Calculated properties

Compound & System & Theory & Result \\
\hline
isolated system of one neutral titanium atom and one neutral mercury atom & lowest unrestricted SCF solution located & scalar-relativistic r²SCAN & expectation value of S² (0.3 Å apart) 2.01; expectation value of S² (0.35 Å apart) 2.01; expectation value of S² (0.4 Å apart) 2.01; expectation value of S² (0.45 Å apart) 2.01; expectation value of S² (0.5 Å apart) 2.02; expectation value of S² (0.6 Å apart) 6.01 \\
an isolated pair of neutral Ga and Hg atoms & lowest electronic state found, spin-unrestricted & scalar-relativistic r²SCAN & expectation value of S² (0.35 Å apart) 3.77; expectation value of S² (0.4 Å apart) 0.83; expectation value of S² (0.45 Å apart) 0.77; expectation value of S² (0.5 Å apart) 0.76; expectation value of S² (0.6 Å apart) 0.76; expectation value of S² (0.7 Å apart) 0.76 \\